Calculated properties

When amorphous Ge15Se50Te35 is calculated with r²SCAN+rVV10 (remark: a learned potential made the glass; its conductivities tend to be high), the minimum thermal conductivity at 300 K (Cahill-Pohl model) is 0.23 W/m-K, the high-T Cahill-Watson-Pohl minimum thermal conductivity is 0.23 W/m-K, the longitudinal sound velocity is 2.06 km s⁻¹ and the S-wave velocity is 1.10 km s⁻¹.
When amorphous B60N40 at 2.316 g/cm³ is calculated with r²SCAN+rVV10 (remark: a learned potential made the glass; this method failed its lab check; its conductivities tend to be low), the κAF at 100 K is 0.422 W/m-K, the κAF at 150 K is 0.741 W/m-K, the κAF at 200 K is 1.04 W/m-K, the κAF at 250 K is 1.31 W/m-K, the κAF at 400 K is 1.85 W/m-K and the κAF at 500 K is 2.06 W/m-K.
When non-crystalline 90.1HfO2-9.9Ta2O5 (mol%) is calculated with r²SCAN+rVV10 (remark: a learned potential made the glass), the harmonic cV at 500 K is 0.323 J/(g K) and the harmonic cV at 600 K is 0.334 J/(g K).
When substitutional Si on the O site in non-crystalline Hf33.33O66.67 (site-averaged) is calculated with HSE06 (remark: this method missed its lab check; a learned potential made the glass), the E_vert(-2→-1) referenced to the valence band maximum is 3.13 eV and the vertical (Franck–Condon) -2 → -1 transition level below the CBM is 2.52 eV.